First-principles data

neutral aqueous hydrolysis of InCl2(H2O)–NHIn(OH)2(H2O) (a cluster mimicking InN) at the In–N bond, hydrolytic cleavage in neat water with 3 additional explicit waters | LC-ωPBE-D3(BJ)/SMD//B3LYP-D4 (remark: this method missed its lab check; the metal has fewer neighbors than in many solids, so may react far more easily than its film; the metal may hold too few waters; ωB97M-V's barriers on metals are below measured ones; forms with a further bridge, which can be much lower, were left out) | Gibbs energy barrier at 25 °C (largest rise from the reactants or any minimum reached first): 64.9 kJ/mol | log10 of the Eyring rate per bond in s⁻¹ (25 °C, in pure water): 1.4
aqueous cleavage of the Ge-Si bond of GeH2-Si on an edge of a ten-atom cage cut from silicon and capped with H, as on a (100) face, with Si elsewhere (a cluster model of SiGe) by F⁻, 3 additional explicit water molecules, 1 M etchant, direct pathway without an adduct, not the lowest path found | r2SCAN-D4/SMD//B3LYP-D4 (remark: this method missed its lab check; rough, as a constrained structure stands in for a saddle; ωB97M-V's barriers for Ge and SiGe are far above those from measured etch rates) | Gibbs energy barrier at 25 °C (largest rise from the reactants or any minimum reached first): 155.0 kJ/mol
In–O bond cleavage in In(OH)F(H2O)-OIn(OH)2(H2O) (a cluster model of In2O3) by H2O2 in aqueous solution with the reagent's O–O bond left intact, 3 additional explicit water molecules, 1 M etchant, pathway in which the metal first binds the incoming group | r2SCAN-D4/SMD//B3LYP-D4 (remark: this method missed its lab check; the metal has fewer neighbors than in many solids, so may react far more easily than its film; the metal may hold too few waters; ωB97M-V's barriers on metals are below measured ones; forms with a further bridge, which can be much lower, were left out) | Gibbs energy barrier at 25 °C (largest rise from the reactants or any minimum reached first, even off the path): 43.5 kJ/mol | log10 of the Eyring rate per bond in s⁻¹ (25 °C, 1 mol/L of etchant): 5.2
Si(OH)3-CH2F cluster (modelling a low-k film, as deposited or after a plasma) undergoing H3O⁺-assisted hydrolysis of its Si-C bond in water, 3 additional explicit H₂O, etchant at 1 mol L⁻¹, associative reaction path | DLPNO-CCSD(T)/CBS//B3LYP-D4 plus ωB97M-V/SMD solvation (remark: this method missed its lab check; probably too high, as the hydronium must stay beside the bond) | Gibbs energy barrier at 25 °C (largest rise from the reactants or any minimum reached first): 201.2 kJ/mol | log10 of the Eyring rate per bond in s⁻¹ (25 °C, 1 mol/L of etchant): -22.5
aqueous PAA + HF oxidation of the Si–Ge bond of SiH2(GeH3)–GeH3, a SiGe cluster model, 3 additional explicit waters, 1 M preassociated etchant, alternative (not the lowest) path, multistep oxidation | PBE0-D3(BJ)/SMD//B3LYP-D4 (remark: this method missed its lab check; rough, as a constrained structure stands in for a saddle; ωB97M-V's barriers for Ge and SiGe are far above those from measured etch rates) | Gibbs energy barrier at 25 °C (largest rise from the reactants or any minimum reached first): 105.6 kJ/mol
Si–Si cleavage step in silicon wet etching by aqueous HF2⁻ with NH4⁺ (cluster model SiF3-SiH3), 3 additional explicit water molecules, 1 M preassociated etchant, alternative associative pathway, not the lowest path found | LC-ωPBE-D3(BJ)/SMD//B3LYP-D4 (remark: this method missed its lab check) | Gibbs energy barrier at 25 °C (largest rise from the reactants or any minimum reached first): 80.8 kJ/mol
the aqueous cleavage of the Si-N bond of SiF3-NHSiH3 (a cluster model of silicon nitride) by F⁻, 4 further explicit waters, etchant at 1 mol/L, associative path | PBE0-D3(BJ)/SMD//B3LYP-D4 (remark: this method missed its lab check; ωB97M-V's Si-N barriers are far below those from measured etch rates) | Gibbs energy barrier at 25 °C (largest rise from the reactants or any minimum reached first): 40.5 kJ/mol | log10 of the Eyring rate per bond in s⁻¹ (25 °C, 1 mol/L of etchant): 5.7
the aqueous cleavage of the Ti-N bond of Ti(OH)3-NHTi(OH)3 (a cluster model of the oxidised surface of a nitride of Ti) by H2PO4⁻, 3 further explicit waters, etchant at 1 mol/L, a path on which the metal first binds the new group | ωB97M-V/C-PCM//B3LYP-D4 (remark: this method missed its lab check; a lower path may exist; another path, with a much lower barrier, may be taken instead; the metal has fewer neighbors than in many solids, so may react far more easily than its film; the metal may hold too few waters; ωB97M-V's barriers on metals are below measured ones; forms with a further bridge, which can be much lower, were left out) | Gibbs energy barrier at 25 °C (largest rise from the reactants or any minimum reached first): 39.9 kJ/mol | log10 of the Eyring rate per bond in s⁻¹ (25 °C, 1 mol/L of etchant): 5.8
Ge–O bond cleavage in Ge(OGeH3)2(OH)-OGeH3 (a cluster model of GeO2) by F⁻ in aqueous solution, 3 additional explicit H₂O, etchant at 1 mol L⁻¹, associative reaction path | LC-ωPBE-D3(BJ)/SMD//B3LYP-D4 (remark: this method missed its lab check) | Gibbs energy barrier at 25 °C (largest rise from the reactants or any minimum reached first): 83.0 kJ/mol | log10 of the Eyring rate per bond in s⁻¹ (25 °C, 1 mol/L of etchant): -1.7
Ge–Ge bond breaking in GeH(OH)2–GeH3 by F⁻ accompanied by NH4⁺ in aqueous medium, a molecular model of germanium, 3 more waters included explicitly, 1 mol dm⁻³ etchant with its components already associated, proceeds directly with no adduct | LC-ωPBE-D3(BJ)/SMD//B3LYP-D4 (remark: this method missed its lab check; ωB97M-V's barriers for Ge and SiGe are far above those from measured etch rates) | Gibbs energy barrier at 25 °C (largest rise from the reactants or any minimum reached first): 138.2 kJ/mol | log10 of the Eyring rate per bond in s⁻¹ (25 °C, 1 mol/L of preassociated etchant): -11.4
the aqueous cleavage of the Ti-O bond of Ti(OH)3-OTi(OH)3 (a cluster model of TiO2) by H3PO4, no further explicit waters, etchant at 1 mol/L, an alternative to the lowest path found, a path on which the metal first binds the new group | LC-ωPBE-D3(BJ)/SMD//B3LYP-D4 (remark: this method missed its lab check; the metal has fewer neighbors than in many solids, so may react far more easily than its film; the metal may hold too few waters; ωB97M-V's barriers on metals are below measured ones; forms with a further bridge, which can be much lower, were left out) | Gibbs energy barrier at 25 °C (largest rise from the reactants or any minimum reached first): 54.1 kJ/mol
Si–N bond cleavage by aqueous H2PO4⁻ in the silicon nitride cluster model SiH(OH)2-NHSiH3, 3 additional explicit H₂O, etchant at 1 mol L⁻¹, associative reaction path | PBE0-D3(BJ)/SMD//B3LYP-D4 (remark: this method missed its lab check; ωB97M-V's Si-N barriers are far below those from measured etch rates) | Gibbs energy barrier at 25 °C (largest rise from the reactants or any minimum reached first): 58.0 kJ/mol | log10 of the Eyring rate per bond in s⁻¹ (25 °C, 1 mol/L of etchant): 2.6